Simulation summary

At the optB88-vdW//r2SCAN+rVV10 level, the reaction [C6H4N3]* + Ru(tmm)(CO)3 → [C6H4N3]Ru(tmm)(CO)2* + CO (Ru(tmm)(CO)3 = tricarbonyl(trimethylenemethane)ruthenium) at a full inhibitor layer of benzotriazole (bound by benzotriazole + OH* → C6H4N3* + H2O; 2.1 per nm²), less one molecule per cell, on amorphous SiO2 with 4.1 OH per nm² (1.45 nm² cell) (remark: not checked against measurements; a lower path may exist; an unconfirmed saddle; one patch of a glass that a learned potential made; the reference layer relaxed to a lower form; the slab has a lower form) shows a transition-state energy (relative to the separated reactants) of 1.08 eV and an activation barrier (from the adsorbed state) of 2.03 eV. According to optB88-vdW//r2SCAN+rVV10, the reaction Hf(OtBu)4 → Hf(OtBu)3* + OtBu* (Hf(OtBu)4 = tetrakis(tert-butoxo)hafnium) at a full inhibitor layer of acetic acid (bound by AcOH → C2H3O2* + ½ H2; 7.6 per nm²) on bare (0001) face of ruthenium (supercell area of 1.57 nm²) (remark: not checked against measurements; a surface atom is drawn up, over an unknown barrier; from a constrained structure, not a true saddle; the inhibitors move aside, over an unknown barrier) has a transition-state energy (relative to the separated reactants) of 6.30 eV, an activation barrier (from the adsorbed state) of 7.31 eV and a shift of the transition-state energy by the inhibitor (inhibited less uninhibited surface, each at its best site) of 8.23 eV. At the r2SCAN+rVV10 level, the reaction [C5H7O2]* + HfCp(NMe2)3 → NMe2* + [C5H7O2]Hf(C5H5)(NMe2)2* (HfCp(NMe2)3 = (cyclopentadienyl)tris(dimethylamido)hafnium) at a full inhibitor layer of acetylacetone (enol) (bound by Hacac → C5H7O2* + ½ H2; 2.7 per nm²) on bare (110) face of tungsten (supercell area of 1.48 nm²) (remark: not checked against measurements; from a constrained structure, not a true saddle) shows a transition-state energy (relative to the separated reactants) of 3.84 eV and an activation barrier (from the adsorbed state) of 4.65 eV.